First-principles data

Calculations on Ba₂ZnSbN (#11) with HSE06+SOC yield a relaxation-time-normalized electrical conductivity of the undoped crystal at 600 K of 0.0011 ×10¹⁸ per Ω m s and a relaxation-time-normalized electrical conductivity of the undoped crystal at 900 K of 0.043 ×10¹⁸ per Ω m s.
Calculations on holes in Ag2TeS3 (Cc) with r²SCAN+SOC yield a Seebeck coefficient α for a doping density of 1e+18/cm³ at 900 K of 782 μV/K, a Seebeck coefficient α for a doping density of 1e+19/cm³ at 900 K of 589 μV/K, a Seebeck coefficient α for a doping density of 1e+20/cm³ at 900 K of 392 μV/K and a Seebeck coefficient α for a doping density of 1e+21/cm³ at 900 K of 203 μV/K.
With DFT-r2SCAN, we obtain for Ca₃ZnO₄ (#31) an electronic dielectric constant of 3.37, an ionic permittivity of 6.47, a refractive index of 1.83, a birefringence Δn of 0.021, an electronic zero-frequency reflectivity R(0) of 0.087 and an optical polarizability of 12.7 Å³ per formula unit.
Calculations on n-type carriers in Rh2O3(III)-type indium(III) oxide with r²SCAN+SOC yield a Seebeck coefficient α for a doping density of 1e+18/cm³ at 900 K of -424 μV/K, a Seebeck coefficient α for a doping density of 1e+19/cm³ at 900 K of -232 μV/K and a Seebeck coefficient α for a doping density of 1e+20/cm³ at 900 K of -80 μV/K.
With DFT-r2SCAN, we obtain for PdGaCrO₆ (#102) (remark: without LO-TO splitting) a highest optical phonon frequency at Γ of 748 cm^-1.
With DFT-r2SCAN, we obtain for Pr₂ThS₅ (#62) a max. phonon frequency of 342 cm^-1, a highest zone-center longitudinal optical phonon frequency of 342 cm^-1, a phonon band center of 180 cm^-1, a Debye temperature Θ_D based on the mean phonon frequency ⟨ω⟩ of 346 K, a largest frequency gap in the phonon band structure of 0 cm^-1 and a zero-point energy (ZPE) of 33.5 meV/atom.
With r²SCAN+rVV10, we obtain for Cs₃Bi₂ (#15) a square root of the per-axis mean-square displacement (MSD) of Cs at 298 K of 0.195 Å and a square root of the per-axis mean-square displacement (MSD) of Bi at 298 K of 0.178 Å.
Calculations on Sr₂TaO₃N (#71) with DFT-r2SCAN yield an energy above the ground-state hull of 46 meV/atom, a cohesive energy E_c of 6.30 eV atom⁻¹, a crystallographic density D_x of 6.76 g/cm3 and a formation enthalpy with spin-orbit coupling of -2.747 eV atom⁻¹.
With HSE06+SOC, we obtain for hole-type charge carriers in ordered CuIn₀.₅Al₀.₅SeS (#1) a Seebeck coefficient α for a doping density of 1e+18/cm³ at 300 K of 529 μV/K, a Seebeck coefficient α for a doping density of 1e+19/cm³ at 300 K of 336 μV/K, a Seebeck coefficient α for a doping density of 1e+20/cm³ at 300 K of 175 μV/K and a Seebeck coefficient α for a doping density of 1e+21/cm³ at 300 K of 77 μV/K.
With r²SCAN+U, we obtain for BaPr₂NiO₅ (#71) a vibrational Helmholtz energy A_vib at 50 K of 48 meV/atom, a vibrational Helmholtz energy A_vib at 100 K of 45 meV/atom, a vibrational Helmholtz energy A_vib at 200 K of 31 meV/atom, a vibrational Helmholtz energy A_vib at 298 K of 8 meV/atom, a vibrational Helmholtz energy A_vib at 600 K of -102 meV/atom and a vibrational Helmholtz energy A_vib at 1000 K of -306 meV/atom.
Calculations on electrons in Ag2ZnSiS4 (Pmn21) with HSE06+SOC yield a Seebeck coefficient α for a doping density of 1e+18/cm³ at 900 K of -454 μV/K, a Seebeck coefficient α for a doping density of 1e+19/cm³ at 900 K of -260 μV/K and a Seebeck coefficient α for a doping density of 1e+20/cm³ at 900 K of -101 μV/K.
With DFT-HSE06, we obtain for NaGe₂N₃ (#36) an electronic dielectric constant of 4.44, a refractive index of 2.11, a birefringence Δn of 0.075, an electronic zero-frequency reflectivity R(0) of 0.127 and an optical polarizability of 9.32 Å³ per formula unit.
Calculations on CsC8 (P6/mmm) with DFT-r2SCAN yield a superconducting Tc (mu* = 0.10) of 0.72 K and a superconducting Tc (mu* = 0.16) of 0.00 K.
With r²SCAN+rVV10, we obtain for ZrSeS₂ (#11) a r.m.s. amplitude of vibration of sulfur parallel to the a axis at 298 K of 0.105 Å, a square root of the b-axis mean-square displacement of S at 298 K of 0.100 Å and a 298 K rms displacement ⟨u_c²⟩^(1/2) of sulfur atoms of 0.110 Å.
With DFT-r2SCAN, we obtain for ferroelectric strontium bismuth niobate (remark: signs depend on the cell's orientation) a r33^ion of 20.2 pm/V, a r23^ion of 15.2 pm/V, a r42^ion of 14.8 pm/V, a r51^ion of 12.7 pm/V and a r13^ion of 4.95 pm/V.
With r²SCAN+SOC, we obtain for electrons in BaAg2GeS4 (I-42m) a maximum PF/τ at 600 K with a Seebeck coefficient of at least 100 μV/K in magnitude of 5.6 ×10¹⁰ W/(m K² s) and a maximum PF/τ at 900 K with a Seebeck coefficient of at least 100 μV/K in magnitude of 11 ×10¹⁰ W/(m K² s).
Calculations on ordered Cd₀.₈Zn₀.₂Te (#160) with DFT-r2SCAN yield an ordinary refractive index of 2.755 and a n (E ∥ c) of 2.763.
Calculations on ScHfTaO₆ (#102) with DFT-r2SCAN yield a frequency ω of the strongest infrared-active mode of 277 cm^-1, a maximum IR mode intensity of 3819 km/mol, a total IR intensity of 13086 km/mol and an ω_LO,max of 812 cm^-1.
Calculations on K₂Mn₃V₂O₈(CO₃) (#176) with r²SCAN+U yield a square root of the per-axis mean-square displacement (MSD) of K at 0 K of 0.060 Å, a square root of the per-axis mean-square displacement (MSD) of Mn at 0 K of 0.045 Å, a square root of the per-axis mean-square displacement (MSD) of V at 0 K of 0.038 Å, a square root of the per-axis mean-square displacement (MSD) of C at 0 K of 0.053 Å and a square root of the per-axis mean-square displacement (MSD) of O at 0 K of 0.062 Å.
With r²SCAN+rVV10, we obtain for gold difluoride (AuF₂) (#64) (at T = 300 K) a median group velocity of heat-carrying phonons along the direction of lowest thermal conductivity of 0.90 km s⁻¹ and a τ_median of heat carriers along the axis of smallest κ of 9.4 ps.
Calculations on Ba2BiMnS5 (Cmc21) with r²SCAN+rVV10 (remark: without LO-TO splitting) yield a highest optical phonon frequency at Γ of 359 cm^-1.
With DFT-r2SCAN, we obtain for ZnAl2SeS3 (P1) (at 600 K) a κ_ph of 5.4 W/m-K, an isotopically pure lattice thermal conductivity of 5.5 W/m-K, a polycrystalline lattice thermal conductivity (100 nm grain size) of 3.0 W/m-K, a phonon thermal diffusivity of 2.9 mm²/s, a C_V of 1.84 MJ/(m³ K) and a mode-heat-capacity-weighted average anharmonic linewidth as a percentage of frequency of 2.1.
Calculations on MnNiP (#189) with DFT-r2SCAN yield a mean atomic volume of 11.8 Å3/atom.
Calculations on electrons in MoTe2 (P-6m2) with r²SCAN+SOC (remark: The undoped crystal's own electrons and holes change the coefficient by 10 μV/K or more up to 10¹⁹ per cm³ at 900 K, and the second set's often at heavier doping and lower temperature too. Those values hang on the gap, and on giving electrons and holes the same relaxation time. r2SCAN usually makes a gap too narrow. HSE06 gives these bands a gap of 1.17 eV) yield a Seebeck coefficient α for a doping density of 1e+18/cm³ at 600 K of -721 μV/K, a Seebeck coefficient α for a doping density of 1e+19/cm³ at 600 K of -525 μV/K, a Seebeck coefficient α for a doping density of 1e+20/cm³ at 600 K of -328 μV/K and a Seebeck coefficient α for a doping density of 1e+21/cm³ at 600 K of -145 μV/K.